{"formula": "low-cristobalite SiO2(101) (single-silanol coverage: 4.9 nm⁻²)", "case": "band of the antisymmetric N-C stretch of CH3 bonded to N (mixed with the rock of CH3 bonded to N; the higher in wavenumber of 2 such; 2 modes per cell) at the reacting site after the step O-Mo(NMe2)3* → O-MoH(NMe2)2* + MeN=CH2 (earlier: Mo(NMe2)4 binds at O-H and loses NMe2 as HNMe2), 1.6 nm² cell", "xc": "GGA-PBEsol", "remark": "such values missed their lab check in r2SCAN+rVV10; the product may have lower forms", "ω_harm (intensity-weighted mean) [cm^-1]": 1170}